{"formula": "CdSiGeO5", "sg": "C2/c", "xc": "PBEsol", "frequency of the lowest Γ-point optical mode (negative values denote imaginary frequencies) [cm⁻¹]": 16.14, "mean high-frequency relative permittivity": 4.047, "orientationally averaged refractive index in the long-wavelength limit": 2.012}
{"formula": "Sr2CaO3", "sg": "P-3m1", "case": "(0001) plane strained biaxially by -0.5%", "xc": "PBEsol", "frequency of the lowest Γ-point optical mode (negative values denote imaginary frequencies) [cm⁻¹]": 99.92, "κl,avg (300 K) [W/m-K]": 7.595, "κL (⊥ c, 300 K) [W/m-K]": 7.673, "c-axis lattice thermal conductivity at 300 K [W/m-K]": 7.439, "mean κ_lat of the monoisotopic crystal at T = 300 K [W/m-K]": 7.622}
{"formula": "Cu2CdSiS2Te2", "sg": "Fmm2", "xc": "PBEsol", "frequency of the lowest Γ-point optical mode (negative values denote imaginary frequencies) [cm⁻¹]": 40.56, "κl,avg (300 K) [W/m-K]": 2.533, "mean κ_lat of the monoisotopic crystal at T = 300 K [W/m-K]": 2.561}
{"formula": "MnPtCu2", "sg": "I4/mmm", "case": "+1.5% uniaxial strain along [110]", "xc": "r2SCAN", "frequency of the lowest Γ-point optical mode (negative values denote imaginary frequencies) [cm⁻¹]": 145.7}
{"formula": "CaPtPb2O6", "sg": "Cmmm", "case": "uniaxial [100] strain of +4.5%", "xc": "HSE06", "frequency of the lowest Γ-point optical mode (negative values denote imaginary frequencies) [cm⁻¹]": 51.31}
{"formula": "LiZn2AlSe4", "sg": "I-42m", "xc": "HSE06", "frequency of the lowest Γ-point optical mode (negative values denote imaginary frequencies) [cm⁻¹]": 78.54}
{"formula": "Ba6InGaO10", "sg": "I-42m", "case": "(001) plane strained biaxially by +1.5%", "xc": "CHGNet 0.3.0 (machine-learned potential)", "frequency of the lowest Γ-point optical mode (negative values denote imaginary frequencies) [cm⁻¹]": -80.23}
{"formula": "Mg3ZnO4", "sg": "P3m1", "xc": "PBEsol", "frequency of the lowest Γ-point optical mode (negative values denote imaginary frequencies) [cm⁻¹]": 92.11, "κl,avg (300 K) [W/m-K]": 37.98, "κL (⊥ c, 300 K) [W/m-K]": 47.20, "c-axis lattice thermal conductivity at 300 K [W/m-K]": 19.53, "mean κ_lat of the monoisotopic crystal at T = 300 K [W/m-K]": 41.20}
{"formula": "PbSn4Se5", "sg": "C2/m", "xc": "r2SCAN", "frequency of the lowest Γ-point optical mode (negative values denote imaginary frequencies) [cm⁻¹]": -47.28}
{"formula": "Sr3Ca3SnS8", "sg": "R-3m", "case": "+3% [11-20] uniaxial strain, lateral dimensions fixed", "xc": "PBEsol", "frequency of the lowest Γ-point optical mode (negative values denote imaginary frequencies) [cm⁻¹]": 72.13}
{"formula": "Nb2PtAl3", "sg": "P63/mmc", "xc": "PET-OMat-S (machine-learned potential)", "frequency of the lowest Γ-point optical mode (negative values denote imaginary frequencies) [cm⁻¹]": 78.91}
{"formula": "GaAl3As3Sb", "sg": "P3m1", "case": "(0001) biaxial strain, ε∥ = +2.4%, ε⊥ = 0", "xc": "r2SCAN", "frequency of the lowest Γ-point optical mode (negative values denote imaginary frequencies) [cm⁻¹]": 48.77}
{"formula": "Ba2AuCu", "sg": "Fm-3m", "case": "in the unit cell of Ca2AuCu", "xc": "PBEsol", "frequency of the lowest Γ-point optical mode (negative values denote imaginary frequencies) [cm⁻¹]": 83.36}
{"formula": "KCuO", "sg": "Cmcm", "xc": "r2SCAN+D3(BJ)-ATM", "frequency of the lowest Γ-point optical mode (negative values denote imaginary frequencies) [cm⁻¹]": 51.40, "mean high-frequency relative permittivity": 3.678, "orientationally averaged refractive index in the long-wavelength limit": 1.918}
{"formula": "AgIn2", "sg": "R-3m", "xc": "PBEsol", "frequency of the lowest Γ-point optical mode (negative values denote imaginary frequencies) [cm⁻¹]": 41.05}
{"formula": "Mg6Hf2ZrIn3", "sg": "C2/m", "xc": "r2SCAN", "frequency of the lowest Γ-point optical mode (negative values denote imaginary frequencies) [cm⁻¹]": 76.72}
{"formula": "MgCdZnS3", "sg": "R3m", "case": "uniaxial [11-20] strain of +2%", "xc": "r2SCAN", "frequency of the lowest Γ-point optical mode (negative values denote imaginary frequencies) [cm⁻¹]": 44.75, "mean high-frequency relative permittivity": 4.819, "orientationally averaged refractive index in the long-wavelength limit": 2.195}
{"formula": "Y3AlC", "sg": "Pm-3m", "xc": "HSEsol", "remark": "doubtful: differences from other cells or methods may come from unequal k-meshes, smearings or other settings", "frequency of the lowest Γ-point optical mode (negative values denote imaginary frequencies) [cm⁻¹]": 112.6}
{"formula": "Ba2GeI6", "sg": "R-3m", "xc": "optB88-vdW", "frequency of the lowest Γ-point optical mode (negative values denote imaginary frequencies) [cm⁻¹]": 19.88}
{"formula": "Ti3NbC2", "sg": "R-3m", "xc": "PBEsol", "frequency of the lowest Γ-point optical mode (negative values denote imaginary frequencies) [cm⁻¹]": 179.0, "ρab (phonon-limited, 300 K) [uOhm cm]": 30.40, "c-axis ρe-ph at 300 K [uOhm cm]": 38.79, "electron-phonon interaction constant lambda": 0.489, "conduction-electron mean free path at 300 K [nm]": 3.860}
{"formula": "RhAg4", "sg": "I4/m", "case": "+2.4% uniaxial strain along [001]", "xc": "HSE06", "frequency of the lowest Γ-point optical mode (negative values denote imaginary frequencies) [cm⁻¹]": 103.6}
{"formula": "Hf2PdSi2", "sg": "Immm", "xc": "PET-OMat-S (machine-learned potential)", "frequency of the lowest Γ-point optical mode (negative values denote imaginary frequencies) [cm⁻¹]": 90.52}
{"formula": "Cs3TeO4H", "sg": "P-43m", "xc": "MACE-MPA-0 (machine-learned potential)", "frequency of the lowest Γ-point optical mode (negative values denote imaginary frequencies) [cm⁻¹]": 12.71}
{"formula": "BaCdGa2Al", "sg": "I-4m2", "xc": "HSE06", "frequency of the lowest Γ-point optical mode (negative values denote imaginary frequencies) [cm⁻¹]": 72.34}
{"formula": "Ca2SnO4 (calcium orthostannate)", "sg": "Pbam", "case": "at 12 GPa", "xc": "r2SCAN", "frequency of the lowest Γ-point optical mode (negative values denote imaginary frequencies) [cm⁻¹]": 113.8, "mean high-frequency relative permittivity": 3.662, "orientationally averaged refractive index in the long-wavelength limit": 1.913}
{"formula": "IrNiCu", "sg": "I4mm", "case": "at 10 GPa", "xc": "HSE06", "frequency of the lowest Γ-point optical mode (negative values denote imaginary frequencies) [cm⁻¹]": 145.3}
{"formula": "In4GaAs5", "sg": "Imm2", "xc": "PBEsol", "frequency of the lowest Γ-point optical mode (negative values denote imaginary frequencies) [cm⁻¹]": 44.52}
{"formula": "In4AsPBi2", "sg": "I-4", "xc": "PBEsol", "frequency of the lowest Γ-point optical mode (negative values denote imaginary frequencies) [cm⁻¹]": 30.09}
{"formula": "Zn2SeTe", "sg": "R-3m", "case": "on the lattice of Sn2SeTe", "xc": "PBEsol", "remark": "doubtful: a control may not isolate what it is meant to, or may not be quite as described", "frequency of the lowest Γ-point optical mode (negative values denote imaginary frequencies) [cm⁻¹]": -67.24}
{"formula": "Zn5S2Se2Te", "sg": "R3m", "case": "(10-10) plane strained biaxially by +1.5%", "xc": "Stillinger-Weber (force field)", "frequency of the lowest Γ-point optical mode (negative values denote imaginary frequencies) [cm⁻¹]": 46.16}
{"formula": "V6GeSn", "sg": "Pm-3", "xc": "PET-OMat-S (machine-learned potential)", "frequency of the lowest Γ-point optical mode (negative values denote imaginary frequencies) [cm⁻¹]": 102.2}
{"formula": "Zn5S4Se", "sg": "Cm", "xc": "SevenNet-0 (machine-learned potential)", "frequency of the lowest Γ-point optical mode (negative values denote imaginary frequencies) [cm⁻¹]": 72.83}